Compound  Method  Remark  log10 of the upper-bound rate coefficient in s⁻¹ (300 °C, 100 Pa N2 buffer gas)
gas-phase reaction WO2I → WOI + O  a collision-limit estimate on PBE0-D3(BJ) with Lindemann falloff  not checked against measurements  -45.8